According to ωB97X-D3(BJ), gaseous Si2H6⁺ (doublet, cation of: disilane) has a Si–H distance (center to ligand) of 1.473 Å, a Si–Si distance of 2.682 Å, a H-Si-H angle (at the central atom) of 118 degrees and a H-Si-Si angle (at the central atom) of 98 degrees.
According to r2SCAN, an O atom (neighbours Ga at 1.86 Å (which has 4 O), Zn at 2.09 Å (3 O), In at 2.12 Å (6 O), Zn at 2.13 Å (4 O); 3.5 Å from the defect) at an O vacancy (charge 0; the missing O was bonded to 3 In and 1 Zn; nearest metals In at 1.8 Å, Zn at 1.8 Å, In at 2.2 Å, In at 2.9 Å and Zn at 3.7 Å) in amorphous indium gallium zinc oxide with an atomic ratio of In:Ga:Zn = 1:1:2 (remark: not checked against measurements; a learned potential made the glass; with the core hole its sign may differ) has an initial-state O 1s core-level binding energy shift relative to the O average in the defect-free film of 0.16 eV and an O 1s BE shift (initial state only, same atom, defective minus pristine) of -0.47 eV.
According to rev-vdW-DF2, the saddle point for C migration into the Rh(100) surface (1.7 C/nm², most stable subsurface site at depth ≤ 2.15 Å ↔ most stable site at depth 2.15–4.3 Å) has a maximum host-atom displacement Δr$_{max}$ of 0.34 Å and an energy cost of distorting the host lattice of 1.41 eV.
At the transition-state theory on HSE06-D3(BJ)//r2SCAN+rVV10 level, trichloro(cyclopentadienyl)hafnium adsorbed on a full inhibitor layer of bis(dimethylamino)dimethylsilane (bound by SiMe2(NMe2)2 + H* → SiC4H12N* + C2H7N; 2.1 per nm²), less one molecule per cell, on amorphous SiO2 with 4.1 OH per nm² (1.45 nm² cell, gas at 10 Pa) (remark: not checked against measurements; one patch of a glass that a learned potential made; the reference layer relaxed to a lower form; the slab has a lower form; with estimated vibrations) shows a base-10 logarithm of the equilibrium fractional coverage of the intact adsorbate at 250 °C, without reactions of -6.6.
According to rev-vdW-DF2, As substituting for one Si atom at a depth of 4.4 Å in Si-terminated tetragonal MoSi$_2$(112) has an As height above the topmost atoms of the clean surface of -4.33 Å, a shift of As from its lattice site of 0.02 Å, a nearest-neighbor As–Mo distance of 2.58 Å, a nearest-neighbor As–Si distance of 2.68 Å, an As Bader charge of -0.43 e and a maximum host-atom displacement Δr$_{max}$ of 0.15 Å.
At the PBEsol level, the bcc Nb Σ11[1-10](113) symmetric tilt GB (remark: the same calculation in r2SCAN missed its lab check) shows an E$_{GB}$ of 1.176 J/m2.
At the r2SCAN level, an O atom (bonded to 3 In; 2.66 Å from the defect) at an O vacancy holding two H (charge 0; as two H on metals; the missing O was bonded to 4 In; nearest metals In at 2.2 Å, In at 2.2 Å, In at 2.2 Å, In at 2.3 Å and In at 3.7 Å) in amorphous indium gallium zinc oxide with an atomic ratio of In:Ga:Zn = 4:1:1 (remark: not checked against measurements; a learned potential made the glass; includes a lasting rearrangement of the glass; with the core hole its sign may differ) shows an initial-state O 1s core-level binding energy shift relative to the O average in the defect-free film of -0.53 eV and an O 1s BE shift (initial state only, same atom, defective minus pristine) of -0.59 eV.
According to r2SCAN, V_O containing one H in amorphous In_10Ga_1Zn_1O_x (charge 0, H coordinated to Ga at 1.61 Å, nearest-neighbour O of H at 2.68 Å) (remark: a learned potential made the glass) has a Bader charge on H of -0.45 e.